Computed values

| Compound | Space group | System | Theory | N(E) within ~0.2 eV of E_F [states/eV per atom] |
|---|---|---|---|---|
| Li2Br3 | R-3c | at 8 GPa | revPBE | 0.867 |
| WGeSi | Cm | - | LDA | 0.152 |